Calculated properties

Crystal; Space group; lab value; Functional; Result
Ti3VC4; R-3m; -; r2SCAN; "energy width of the hyperbolic regime 0.00 eV; CIE 1976 a,b chroma 6; lightness L* 74.8; a* (redness/greenness) 3; CIE b* -5; lowest of the three principal plasma energies 3.48 eV"
coesite (SiO2); C2/c, No. 15; density = 2270 kg/m³ (α tridymite), cohesive energy = 1853.9 kJ/mol (coesite, 298 K, enthalpy of atomisation from thermochemical data); r2SCAN; "volumetric mass density 2.90 g/cm3; decomposition energy (negative if stable) 14 meV atom⁻¹; energy of cohesion 6.46 eV per atom"